With vdW-DF2, we obtain for a nanosheet of KOsOCl₄ (C2/m, No. 12) (2 layers) a mean density of states in a window of roughly ±0.2 eV centred on E_F of 1.018 states/eV per atom.
With PBEsol, we obtain for SrScSb(100) surface (P4/nmm, No. 129) (9.0 Å film) a mean density of states in a window of roughly ±0.2 eV centred on E_F of 1.190 states/eV per atom.